[r2SCAN molecular dynamics] GaN(0001), with three Cl for every four top Ga atoms, one impact of a neutral 25 eV Ar atom, incident along the normal, aimed at a point 0.1 Å from the highest Ga atom, on a line that passes 1.78 Å from Cl 1.8 Å above the top and 1.85 Å from Cl 1.8 Å above the top, slab at 0 K (remark: the total energy wasn't well conserved; one trajectory, not a mean): max. recoil energy (target N atoms) = 0.78 eV, max. recoil energy (target Ga atoms) = 6.70 eV, max. recoil energy (target Cl atoms) = 3.09 eV
[hybrid DFT (HSE06)] C-type yttrium sesquioxide, yttrium-site scandium, Y site with O coordination number 6 and average bond distance 2.28 Å, supercell moment 0 μB for charge 0, 1 μB for charge -1 (remark: such energies were too low in their lab check): E_abs for electron photoemission to the conduction band from q = -1 (vertical) = 1.58 eV